Simulation summary

We ran DFT-r2SCAN on Pd2Zn (I4/mmm) and found that its Pd 4d PDOS at E_F (states/eV/Pd atom) is 0.25 and its Zn 3d PDOS at E_F (states/eV/Zn atom) is 0.007.
We ran DFT-r2SCAN on SnGa₆La₂ (#164) and found that its La 5d PDOS at E_F (states/eV/La atom) is 0.48, its La 4f PDOS at E_F (states/eV/La atom) is 0.13, its Ga 4s PDOS at E_F (states/eV/Ga atom) is 0.052, its Ga 4p PDOS at E_F (states/eV/Ga atom) is 0.22, its Sn 5s PDOS at E_F (states/eV/Sn atom) is 0.14 and its Sn 5p PDOS at E_F (states/eV/Sn atom) is 0.16.
When Fe₂LaSiC (#63) is calculated with DFT-r2SCAN, the La 5d PDOS at E_F (states/eV/La atom) is 0.30, the La 4f PDOS at E_F (states/eV/La atom) is 0.045, the Fe 3d PDOS at E_F (states/eV/Fe atom) is 0.56, the Si 3p PDOS at E_F (states/eV/Si atom) is 0.22 and the C 2p PDOS at E_F (states/eV/C atom) is 0.15.
We ran DFT-r2SCAN on GaZnRhCr (#216) and found that its Cr 3d PDOS at E_F (states/eV/Cr atom) is 0.49, its Rh 4d PDOS at E_F (states/eV/Rh atom) is 0.37, its Zn 3d PDOS at E_F (states/eV/Zn atom) is 0.011, its Ga 4s PDOS at E_F (states/eV/Ga atom) is 0.029 and its Ga 4p PDOS at E_F (states/eV/Ga atom) is 0.20.
We ran DFT-r2SCAN on SnPd₅La (#123) and found that its La 5d PDOS at E_F (states/eV/La atom) is 0.17, its La 4f PDOS at E_F (states/eV/La atom) is 0.024, its Pd 4d PDOS at E_F (states/eV/Pd atom) is 0.051, its Sn 5s PDOS at E_F (states/eV/Sn atom) is 0.066 and its Sn 5p PDOS at E_F (states/eV/Sn atom) is 0.19.
When Pt₃Hf₃Mg₂ (#193) is calculated with DFT-r2SCAN, the Hf 5d PDOS at E_F (states/eV/Hf atom) is 0.79 and the Pt 5d PDOS at E_F (states/eV/Pt atom) is 0.15.
We ran DFT-r2SCAN on Co₂FeScC (#123) and found that its Sc 3d PDOS at E_F (states/eV/Sc atom) is 0.057, its Fe 3d PDOS at E_F (states/eV/Fe atom) is 0.46, its Co 3d PDOS at E_F (states/eV/Co atom) is 0.50 and its C 2p PDOS at E_F (states/eV/C atom) is 0.19.
We ran DFT-r2SCAN on CuPt₄La₂Ge₃ (#115) and found that its La 5d PDOS at E_F (states/eV/La atom) is 0.51, its La 4f PDOS at E_F (states/eV/La atom) is 0.065, its Pt 5d PDOS at E_F (states/eV/Pt atom) is 0.30, its Cu 3d PDOS at E_F (states/eV/Cu atom) is 0.11, its Ge 4s PDOS at E_F (states/eV/Ge atom) is 0.030 and its Ge 4p PDOS at E_F (states/eV/Ge atom) is 0.36.